Computed values

PbI2, Sn substituting for Pb in a sheet, 1 in 12
functional: HISS
electron affinity (EA): 3.82 eV

AsSbSnZn (010) (space group Cc), 12.9 Å thick
functional: HISS+SOC
electron affinity (EA): 4.31 eV

AgCs2F6Rh (110) (space group Fm-3m), 6.2 Å thick
functional: DFT-r2SCAN
electron affinity (EA): 3.79 eV

As2NaPb2Rb (11-20) (space group P3m1), 6.4 Å thick
functional: DFT-PBEsol
electron affinity (EA): 3.19 eV

In2AlN2As (space group Imm2), (100) surface, 7.3 Å film
functional: rev-vdW-DF2
electron affinity (EA): 4.61 eV

AuCoF6, nickel replacing cobalt (Ni_Co) in a sheet, on 1 of 4 sublattice sites
functional: vdW-DF-cx
electron affinity (EA): 7.66 eV

CaAl2Se4 (space group I422), (100) surface, 3.7 Å film
functional: DFT-HSE06
electron affinity (EA): 2.83 eV

Br7Mn2Rb3 (001) (space group I4/mmm), 13.6 Å thick
functional: DFT-r2SCAN
remark: not the ground state
electron affinity (EA): 2.43 eV